- CdBeSSe (space group P3m1, #156): GGA-PBEsol θD from the mean sound velocity 289.2 K
- SrMgCdH6 (space group P312, #149): PET-OMat-S+D3(BJ) (machine-learned potential) θD from the mean sound velocity 327.9 K